DFT results

1. CrPd$_{4}$ (I4/m, no. 87): r2SCAN+SOC (remark: not the ground state) net moment 0.70 μB/atom
2. kesterite-type CZTS: DD-RSH-CAM calculated widest gap near the Fermi level 1.666 eV, calculated gap between filled and empty levels 1.666 eV
3. PdNi$_{2}$P (Cmcm, no. 63): PBEsol+DMFT largest lasting moment of a d shell in the paramagnet 0.050 μB, largest instantaneous moment of a d shell 0.988 μB, mass enhancement of the quasiparticles 1.271
4. H$_{4}$NI (P4/nmm, no. 129): vdW-DF2 bulk modulus 11 GPa; vs experiment: H4NI (8-coordinate, Pm-3m): bulk modulus = 18.8 GPa (8-coordinate polymorph)
5. Na$_{2}$CdSiSe$_{4}$ (I$\bar{4}$2m, no. 121): HSE lattice constant a 7.584 Å, lattice constant c 6.705 Å, density 4.326 g/cm³, mean distance to the nearest neighbour 2.550 Å, mean distance from Se to its nearest neighbour 2.288 Å
6. YGaGe (P3m1), neutral Y vacancy, 24-atom cell: HSEsol density of states within about 0.4 eV of the Fermi level 0.237 states/eV per atom
7. SrAu$_{2}$AgZn$_{2}$ (P$\bar{3}$m1, no. 164), (10$\bar{1}$0) facet, 3.9 Å thick film: r2SCAN+SOC (remark: doubtful: it includes the strain energy of another functional's geometry) surface energy 1.04 J/m2
8. TaNb3Co2Si4 (C2): r²SCAN density 8.200 g/cm³, mean distance to the nearest neighbour 2.400 Å, lattice constant a 6.167 Å, lattice constant b 7.762 Å, lattice constant c 6.168 Å, β of the conventional cell 108.8 °